Computed values

wolframite-type ScTaO4 / MACE-MPA-0 (machine-learned potential) / formation energy per atom -3.37 eV per atom
ZnSiO3 (Ibam, #72), C2/c symmetry prior to optimization / SevenNet-0 (machine-learned potential) / formation energy per atom -2.28 eV per atom [expt.: ZnSiO3 (phase not stated): formation enthalpy = -1260 kJ/mol (298 K)]
TaNbBi2O10 (Pm, #6) / DFT-LDA (remark: doubtful: it includes the strain energy of another functional's geometry) / formation energy per atom -1.98 eV per atom
ScCu2AlO4 (P2/m, #10) / MACE-MPA-0 (machine-learned potential) / formation energy per atom -2.31 eV per atom
CuAl3 (Pm-3m, #221) / r²SCAN+D4 / formation energy per atom -0.03 eV per atom
K8SeS3 (Pm-3m, #221) / AM05 / formation energy per atom -1.16 eV per atom
InGaNAs (P3m1, #156) / DFT (PBEsol) / formation energy per atom 0.17 eV per atom
Al3NPAs (Cm, #8) / DFT (PBEsol) / formation energy per atom -0.54 eV per atom
Be2Gd2O5 (C2/c) / PBE+U / formation energy per atom -3.46 eV per atom
Co3Ni3Cd2N2 (Pmmm, #47) / BLYP (remark: doubtful: it includes the strain energy of another functional's geometry) / formation energy per atom 0.03 eV per atom
MoWTe4 (P-6m2, #187) / rVV10 / formation energy per atom -0.07 eV per atom
CuO (P4/nmm, #129) / MACE-MPA-0 (machine-learned potential) (remark: doubtful: it includes the strain energy of another functional's geometry) / formation energy per atom -0.54 eV per atom [expt.: CuO (tenorite, C2/c): formation enthalpy = -157.3 kJ/mol (298 K)]
CdGeAs4O2 (P-6m2) / MACE-MPA-0 (machine-learned potential) (remark: doubtful: it relaxed to a cell whose proportions differ from the given one's by over 8%) / formation energy per atom -0.02 eV per atom
In3AlO6 (R-3, #148), 12% unlike-species pairs, R3 ordering / DFT (PBE) / formation energy per atom -1.86 eV per atom
Hf2Se3Te (P3m1) / optB88-vdW (remark: doubtful: it includes the strain energy of another functional's geometry) / formation energy per atom -1.09 eV per atom
LaScTa2O8 (P2, #3) / SevenNet-l3i5 (machine-learned potential) / formation energy per atom -3.18 eV per atom
Ga3AlN2As2 (P-4m2, #115) / DFT (PBEsol) / formation energy per atom -0.41 eV per atom
In6Se5S (Cm, #8) / PBE+D3(BJ) / formation energy per atom -0.50 eV per atom
Mg3SeTe2 (P3m1, #156) / PET-OMAD-S+D3(BJ) (machine-learned potential) / formation energy per atom -0.88 eV per atom
CsCl-type RuSi (Pm-3m, #221) / DFT-LDA / formation energy per atom -0.70 eV per atom [expt.: RuSi (phase not stated): formation enthalpy = -84.5 kJ/mol (298 K)]
Sb4Se3Te3 (P-1) / PET-OMat-S+D3(BJ) (machine-learned potential) / formation energy per atom -0.19 eV per atom
Nb4FeGeSi2 (I4/mcm, #140) / DFT (PBE) / formation energy per atom -0.50 eV per atom
Co3ZnC (Pm-3m, #221) / LAK (remark: doubtful: it includes the strain energy of another functional's geometry) / formation energy per atom 0.22 eV per atom
HfZr3Se8 (C2/m) / r2SCAN meta-GGA / formation energy per atom -1.49 eV per atom
Si3Ge2Sn (P3m1, #156) / PET-MAD-S 1.6 (machine-learned potential) / formation energy per atom 0.08 eV per atom
Mn2ZrTiO6 (R3) / DFT-LDA (remark: doubtful: it includes the strain energy of another functional's geometry) / formation energy per atom -2.88 eV per atom
Hf4CN2 (Cmme, #67) / PET-OMAD-S (machine-learned potential) / formation energy per atom -1.45 eV per atom
ZrPt2NiGe4 (Pm) / SevenNet-l3i5 (machine-learned potential) / formation energy per atom -0.52 eV per atom
Ni2AgCu3 (Pm, #6) / PET-OMat-S (machine-learned potential) / formation energy per atom 0.10 eV per atom
CaSrNb2O6 (Pmm2) / DFT (PBE) / formation energy per atom -2.78 eV per atom
AlB3N4 (Imm2, #44) / SevenNet-0 (machine-learned potential) (remark: doubtful: it includes the strain energy of another functional's geometry) / formation energy per atom -0.91 eV per atom
In3GaTe4 (P3m1, #156) / PET-OMAD-S+D3(BJ) (machine-learned potential) / formation energy per atom -0.21 eV per atom